We ran PBEsol on HSE06 geometries on an O vacancy (charge +2; 0.5 Å into the amorphous HfO2 from the interface; nearest its centre are O at 1.3 Å, Hf at 1.7 Å and O at 1.9 Å) in a stack of amorphous HfO2 on amorphous Al2O3 (remark: atoms' shifts narrowly missed their lab check; one small model of the interface; includes a wider rearrangement of the stack; atoms move off their sites) and found that its defect-induced initial-state ΔEB(O 1s) for one atom at a distance of 1.3 Å from the defect center is 0.14 eV, its defect-induced initial-state ΔEB(Hf 4f) for one atom at a distance of 1.7 Å from the defect center is 0.13 eV, its defect-induced initial-state ΔEB(O 1s) for one atom at a distance of 1.9 Å from the defect center is 0.60 eV, its defect-induced initial-state ΔEB(Hf 4f) for one atom at a distance of 2.5 Å from the defect center is 0.50 eV, its initial-state ΔBE(O 1s) due to the defect (single atom, lower ΔBE of 2 site types 2.6 Å from defect center) is 0.07 eV and its defect-induced O 1s XPS binding energy shift in the initial-state approximation for the one atom of the higher-valued of 2 types located 2.6 Å from the center of the defect is 0.45 eV.

We ran PBEsol on HSE06 geometries on an O vacancy with added 2 F (charge -2; 0.2 Å into the amorphous SiO2 from the interface; nearest its centre are F at 1.1 Å, F at 1.7 Å and O at 2.1 Å) in a stack of m-HfO2(001) on a-SiO2 (remark: atoms' shifts narrowly missed their lab check; one small model of the interface; atoms move off their sites) and found that its defect-induced initial-state ΔEB(O 1s) for one atom at a distance of 3.6 Å from the defect center is -0.49 eV, its defect-induced initial-state ΔEB(Si 2p) for one atom at a distance of 3.7 Å from the defect center is -0.41 eV, its initial-state ΔBE(O 1s) due to the defect (single atom, lower ΔBE of 2 site types 3.7 Å from defect center) is -0.69 eV, its defect-induced O 1s XPS binding energy shift in the initial-state approximation for the one atom of the higher-valued of 2 types located 3.7 Å from the center of the defect is -0.50 eV, its defect-induced initial-state ΔEB(Hf 4f) for one atom at a distance of 3.7 Å from the defect center is -0.95 eV and its defect-induced initial-state ΔEB(O 1s) for one atom at a distance of 4.2 Å from the defect center is -0.55 eV.